DFT results

Formula, Space group, System, Method, Substitution energy E_sub [eV]
RhTe6Br3, R-3c, "S substituting for Br, 1 in 12", PET-OMat-S+D3(BJ) (machine-learned potential), 1.15
Ni4Co2Hf3Si6, C2/m, "nickel-site zinc (site 1 of 2), site fraction 1/12", PBEsol, 1.43